- Cs2ZrCl6 [Fm-3m], holes: r²SCAN+SOC Seebeck coefficient at 600 K and a carrier concentration of 1e+18 cm⁻³ 802 uV/K, Seebeck coefficient at 600 K and a carrier concentration of 1e+19 cm⁻³ 604 uV/K, Seebeck coefficient at 600 K and a carrier concentration of 1e+20 cm⁻³ 406 uV/K, Seebeck coefficient at 600 K and a carrier concentration of 1e+21 cm⁻³ 208 uV/K
- AgBiSeS [P63mc], electrons: r²SCAN+SOC (remark: The undoped crystal's own electrons and holes change the coefficient by 10 μV/K or more up to 10¹⁸ per cm³ at 600 K and up to 10¹⁹ at 900 K, and the second set's often at heavier doping and lower temperature too. Those values hang on the gap, and on giving electrons and holes the same relaxation time. r2SCAN usually makes a gap too narrow. HSE06 gives these bands a gap of 0.85 eV) Seebeck coefficient at 600 K and a carrier concentration of 1e+18 cm⁻³ -422 uV/K, Seebeck coefficient at 600 K and a carrier concentration of 1e+19 cm⁻³ -265 uV/K, Seebeck coefficient at 600 K and a carrier concentration of 1e+20 cm⁻³ -112 uV/K, Seebeck coefficient at 600 K and a carrier concentration of 1e+21 cm⁻³ -43 uV/K
- Y3BiO6 [Cmc21], electrons: HSE06+SOC Seebeck coefficient at 600 K and a carrier concentration of 1e+18 cm⁻³ -592 uV/K, Seebeck coefficient at 600 K and a carrier concentration of 1e+19 cm⁻³ -395 uV/K, Seebeck coefficient at 600 K and a carrier concentration of 1e+20 cm⁻³ -206 uV/K, Seebeck coefficient at 600 K and a carrier concentration of 1e+21 cm⁻³ -68 uV/K
- half-Heusler NiScSb [F4̄3m], electron carriers: HSE06+SOC Seebeck coefficient at 600 K and a carrier concentration of 1e+18 cm⁻³ -30 uV/K, Seebeck coefficient at 600 K and a carrier concentration of 1e+19 cm⁻³ -353 uV/K, Seebeck coefficient at 600 K and a carrier concentration of 1e+20 cm⁻³ -270 uV/K, Seebeck coefficient at 600 K and a carrier concentration of 1e+21 cm⁻³ -98 uV/K